Simulation summary

copper iron sulfide Cu3FeS4 (I-42m, no. 121) by r2SCAN with spin–orbit coupling => orbital moment per Fe atom (M ∥ c) 0.036 Bohr magnetons, orbital moment of Fe for a-axis magnetisation 0.036 Bohr magnetons